Simulation summary

Na₂HOCl (space group P4mm, #99)
functional: optB88-vdW
lowest ω_opt(Γ) (< 0 if imaginary): 86.25 cm⁻¹

ordered AgGa₀.₅Al₀.₅Se₂ (space group I4̄, #82)
functional: PBEsol
lowest ω_opt(Γ) (< 0 if imaginary): 24.96 cm⁻¹

Ca₂IrRhN₂ (space group Pmmm, #47), constrained to the Sr₂IrRhN₂ lattice
functional: vdW-DF
lowest ω_opt(Γ) (< 0 if imaginary): 50.58 cm⁻¹

ordered GaP₀.₄As₀.₆ (space group Imm2, #44)
functional: GFN1-xTB (tight binding)
lowest ω_opt(Γ) (< 0 if imaginary): 57.02 cm⁻¹

TiAl₂ (space group P6₂22, #180)
functional: r2SCAN
lowest ω_opt(Γ) (< 0 if imaginary): -109.5 cm⁻¹

Ti2PtNiGe2 (space group R3m), +2% uniaxial strain along [0001], other dimensions held
functional: r2SCAN
lowest ω_opt(Γ) (< 0 if imaginary): 110.4 cm⁻¹

TiCuZnAl (space group Pmmm, #47), constrained to the TiAuZnAl lattice
functional: PET-OMat-S (machine-learned potential)
lowest ω_opt(Γ) (< 0 if imaginary): 93.36 cm⁻¹

LaMo₂Si₂N (space group I4/mmm, #139)
functional: HISS
lowest ω_opt(Γ) (< 0 if imaginary): 90.53 cm⁻¹